DFT results

HSE06 run on Bi2Hf5O48Ti17 [P2] finished: total magnetic moment per atom = 0.00 Bohr magnetons per atom